Calculated properties

With HSE06, we obtain for InNi₂PdSb (space group P3m1, no. 156) (+2% biaxial strain in the (0001) plane) a volume of 16.7 A^3/atom. With vdW-DF-cx, we obtain for Sc4PtAu2Ga (space group R-3m) (remark: doubtful: it includes the strain energy of another functional's geometry) a ΔE_f of -0.90 eV/atom.